* SnSTe, sheet, isotropic in-plane strain of +0.5%: DFT-PBE energy relative to the unstrained cell 0.323 meV/atom, mean in-plane stress, positive in tension 0.627 N/m
* MnCo4Ni3 (P-4m2, no. 115), +1.6% (100) biaxial strain: PET-OMat-S (machine-learned potential) energy relative to the unstrained cell 3.052 meV/atom, mean in-plane stress, positive in tension 2.603 GPa
* TiPtSi (F-43m, no. 216), -0.8% (001) biaxial strain: DFT-r2SCAN energy relative to the unstrained cell 1.619 meV/atom, mean in-plane stress, positive in tension -1.851 GPa
* Sc2InGaSe6 (R3), -2% biaxial strain in the (0001) plane: DFT-PBEsol energy relative to the unstrained cell 6.658 meV/atom, mean in-plane stress, positive in tension -2.220 GPa